Crystal  Symmetry  Method  Vibrational free energy (50 K) [meV/atom]  Vibrational free energy (100 K) [meV/atom]  Vibrational free energy (200 K) [meV/atom]  Vibrational free energy (298 K) [meV/atom]  Vibrational free energy (600 K) [meV/atom]  Vibrational free energy (1000 K) [meV/atom]
V3O7  Pmmn  r2SCAN+U+rVV10  79  78  71  56  -21  -177
Ag2HgSnSeS3  Cm  r2SCAN+rVV10  25  17  -11  -50  -213  -489